First-principles data

| Crystal | Symmetry | System | Theory | Remark | Result | experimental value |
|---|---|---|---|---|---|---|
| Bi2W3O12 | P63 | - | r2SCAN+U+rVV10 | - | magnetic moment per atom 0.0 μB/atom | - |
| CuBe2AlO4 | P-3m1 | (11-20) surface | r2SCAN+U | - | specific surface energy 1.5 J/m2 | - |
| CsRuIr2As3 | C2, no. 5 | - | r2SCAN | - | ΔEf -0.5 eV atom⁻¹ | - |
| CaTaSbO6(010) | Pna21, no. 33 | - | r2SCAN | - | specific surface energy 1.2 J/m2 | - |
| SrMgSbCl | P4/nmm, no. 129 | - | r2SCAN+rVV10 | - | shear elastic modulus 22 GPa; tensile modulus 56 GPa | - |
| K24Mo11O45 | Pm, no. 6 | - | r2SCAN | - | mass per unit volume 2.97 g/cm^3; energy relative to competing phases 25 meV atom⁻¹; E_coh per atom 4.85 eV atom⁻¹ | - |
| Sc5HfTaN8 | Immm, no. 71 | - | r2SCAN | - | ΔEf -1.9 eV atom⁻¹ | - |
| CdZnPBr | Pna21, no. 33 | - | HSE06 | - | theoretical band gap 2.4 eV | - |
| WIrPt2(114) | I-4m2, no. 119 | - | r2SCAN | - | E_vac − EF 5.0 eV | - |
| Pd2V5Mo2N6 | P3m1 | - | r2SCAN+rVV10 | - | bulk modulus 310 GPa | - |
| K2CaHgF6 | R3, no. 146 | - | derived from HSE06, and from the study of self-trapping (r2SCAN, with the carrier's self-interaction removed), with any spin-orbit correction | - | theoretical Eg (incl. any SOC shift) − small electron polaron level depth 1.75 eV | - |
| ThTi6S14 | R-3 | - | HSE06+D3 | - | ΔEf -1.4 eV atom⁻¹ | - |
| L21 Co2MnSi | - | - | r2SCAN, from the Fermi surface | - | average plasma frequency ωp 4.86 eV | - |
| Y7Th2C3N3F6 | P3m1, no. 156 | - | r2SCAN | - | mass per unit volume 6.64 g/cm^3; energy relative to competing phases 26 meV atom⁻¹; E_coh per atom 6.39 eV atom⁻¹; DOS(EF) 0.16 per eV per atom | - |
| V3Co2B4 | Immm | (170) surface | r2SCAN | - | specific surface energy 3.0 J/m2 | - |
| MgCrO4 | R-3c | - | r2SCAN | - | ΔEf -2.2 eV atom⁻¹ | MgCrO4 (phase not stated): formation enthalpy -321.1 kcal/mol (298 K) |
| LaMoN3 | Pna21, no. 33 | - | HSE06 | - | theoretical band gap 1.7 eV | - |
| TiNb3S6 | Pm, no. 6 | - | r2SCAN+rVV10 | the magnetic order is undecided | magnetic moment per atom 0.0 μB/atom | - |
| Ba5Bi2Te2 | R3, no. 146 | - | r2SCAN+rVV10 | - | shear elastic modulus 18 GPa; tensile modulus 44 GPa | - |
| Cr2NbO6 | P42/mnm, no. 136 | - | r2SCAN | - | shear elastic modulus 114 GPa; tensile modulus 294 GPa | - |
| V2ZnN | Cmcm, no. 63 | - | PBEsol | - | shear elastic modulus 116 GPa; tensile modulus 290 GPa | - |
| AlZr3GeSiSe3 | P-4m2 | - | r2SCAN | - | shear elastic modulus 77 GPa; tensile modulus 187 GPa | - |
| thallium niobate | P21/c, no. 14 | - | r2SCAN+rVV10 | - | shear elastic modulus 29 GPa; tensile modulus 73 GPa | - |
| Ti5Os8Ge3 | Pm-3m | - | r2SCAN | - | mass per unit volume 14.43 g/cm^3; energy relative to competing phases -5 meV atom⁻¹; E_coh per atom 6.78 eV atom⁻¹ | - |